First-principles data

IrBiSb (P2_1/c) by vdW-DF-cx -> computed band-gap energy 0.0 eV
(11-20) TiMoC surface (R3m), slab thickness = 9.1 Å by r2SCAN+SOC -> computed band-gap energy 0.0 eV
(110) AuAl surface (P4/nmm), slab thickness = 10.0 Å by HSE06 -> computed band-gap energy 0.0 eV [measured: bulk AuAl (monoclinic B31, P21/m): band gap = 0 eV (metallic, no gap)]
Y2InGaAl4 (P4/mmm) by PBEsol -> computed band-gap energy 0.0 eV
(100) Co3PdNi3 surface (I4mm), slab thickness = 3.8 Å by WC -> computed band-gap energy 0.0 eV
Sr2Pt8SbP11 (P1) by HSE06 -> computed band-gap energy 0.6 eV
Mn2IrAl (F-43m) by HSE06 -> computed band-gap energy 0.0 eV
Sc5Co4Cu (P4/mmm), (110) surface, 8.7 Å film by HSE12s -> computed band-gap energy 0.0 eV
(010) Sc6Zn5Si surface (Cmmm), slab thickness = 21.0 Å by HISS -> computed band-gap energy 0.0 eV
(100) BaPdGe3 surface (I4mm), slab thickness = 9.1 Å by HSE12s -> computed band-gap energy 0.0 eV
NbSnTeS2Se (Cm) by rVV10 -> computed band-gap energy 0.0 eV
(110) Y2Pt6Si surface (C2/m), slab thickness = 9.5 Å by HSE06 -> computed band-gap energy 0.0 eV